DFT (r2SCAN) run on Nb6FeRu in I4/mmm finished: ΔH_f = -0.09 eV atom⁻¹
r2SCAN+rVV10 run on Bi2SbSe4 in C2/m finished: ΔH_f = -0.25 eV atom⁻¹
r2SCAN+U run on BiCrSe₃O₉ in P2₁2₁2₁, orthorhombic finished: ΔH_f = -1.30 eV atom⁻¹
r2SCAN+U run on Mn₅V₂O₁₂H₄ in C2/m, monoclinic finished: ΔH_f = -1.96 eV atom⁻¹
DFT (r2SCAN) run on K₃YbB₂O₆ in Pnnm, orthorhombic finished: ΔH_f = -2.60 eV atom⁻¹
DFT (r2SCAN) run on NbNi3Au2 in Cmmm finished: ΔH_f = -0.10 eV atom⁻¹
r2SCAN+rVV10 run on AgEuRaS₃ in C2/m, monoclinic finished: ΔH_f = -1.67 eV atom⁻¹
DFT (r2SCAN) run on La2Ni4CuB4 in C2/m finished: ΔH_f = -0.46 eV atom⁻¹
DFT (r2SCAN) run on TaFe4 in I4/m finished: ΔH_f = -0.01 eV atom⁻¹
DFT (r2SCAN) run on AgNi₃Sr₂Sb₄ in P4̄m2, tetragonal finished: ΔH_f = -0.55 eV atom⁻¹
DFT (r2SCAN) run on Zr₂ON₂ in Cm, monoclinic finished: ΔH_f = -2.33 eV atom⁻¹
r2SCAN+rVV10 run on La₃NTe₃ in P2₁/c, monoclinic finished: ΔH_f = -1.88 eV atom⁻¹
DFT (r2SCAN) run on IrRuCo in Imm2, orthorhombic finished: ΔH_f = 0.08 eV atom⁻¹
DFT (r2SCAN) run on SnY₅S₄ in I4/m, tetragonal finished: ΔH_f = -1.96 eV atom⁻¹
DFT (r2SCAN) run on Sc3RhGa2AlGe2 in Amm2 finished: ΔH_f = -0.88 eV atom⁻¹
DFT (r2SCAN) run on CuNi₈B₂ in C2/m, monoclinic finished: ΔH_f = -0.07 eV atom⁻¹
DFT (r2SCAN) run on Pt₅Ni₆V in Immm, orthorhombic finished: ΔH_f = -0.19 eV atom⁻¹
r2SCAN+U run on WTl₄F₆ in P4/mnc, tetragonal finished: ΔH_f = -1.86 eV atom⁻¹
DFT (r2SCAN) run on Ba2Ag5Al5 in Pmmm finished: ΔH_f = -0.24 eV atom⁻¹
DFT (r2SCAN) run on Sn₂Ba₃Ge₄ in C2/m, monoclinic finished: ΔH_f = -0.62 eV atom⁻¹
DFT (r2SCAN) run on MgLa₆Si₂ in Immm, orthorhombic finished: ΔH_f = -0.41 eV atom⁻¹
r2SCAN+rVV10 run on Rb₅H₃Cl₂ in C2/m, monoclinic finished: ΔH_f = -1.06 eV atom⁻¹
DFT (r2SCAN) run on ScAgIn2 in P4/mmm finished: ΔH_f = -0.36 eV atom⁻¹
DFT (r2SCAN) run on Sn₄Ga₃MgBa₂ in P4̄m2, tetragonal finished: ΔH_f = -0.45 eV atom⁻¹
DFT (r2SCAN) run on NiLa₂Ba in R3m, rhombohedral finished: ΔH_f = -0.08 eV atom⁻¹
DFT (r2SCAN) run on RuNaO₂F₂ in P2₁/c, monoclinic finished: ΔH_f = -1.93 eV atom⁻¹
r2SCAN+rVV10 run on PmNdK₂Te₄ in P2/m, monoclinic finished: ΔH_f = -1.67 eV atom⁻¹
DFT (r2SCAN) run on LaCo2AlC in Cmcm finished: ΔH_f = -0.21 eV atom⁻¹
DFT (r2SCAN) run on TlCe2CuS4 in Cmcm finished: ΔH_f = -1.67 eV atom⁻¹
DFT (r2SCAN) run on KBS₄O₁₂Cl₄ in Cc, monoclinic finished: ΔH_f = -1.35 eV atom⁻¹
DFT (r2SCAN) run on InRh₂Y in P4/mmm, tetragonal finished: ΔH_f = -0.71 eV atom⁻¹
r2SCAN+rVV10 run on Cs₄Sb₂Se₅ in Cm, monoclinic finished: ΔH_f = -1.02 eV atom⁻¹